compound & space group & case & theory & remark & result \\
\hline
hafnium silicide HfSi$_2$ & No. 63 & 0.2 at% Si above stoichiometry & r²SCAN + dilute-defect thermodynamics & this method missed its lab check on diffusion in compounds & effective activation energy of Si vacancy diffusion along the c axis at 300 °C (formation + migration) 1.30 eV; effective activation energy for diffusion along c via the Hf antisite-vacancy pair at 300 °C (formation + migration) 6.68 eV; effective activation energy of Si interstitial diffusion along the c axis at 300 °C (formation + migration) 4.06 eV \\
gas-phase protolysis Pt(MeCp)(CH3)3 + CH3OH → Pt(CH3O)(MeCp)(CH3)2 + CH4 & - & - & ωB97M-V//ωB97X-D3(BJ) & this method missed its lab check on activation energies & ΔH‡(298 K) relative to separated reactants on the singlet surface 179.1 kJ mol⁻¹ \\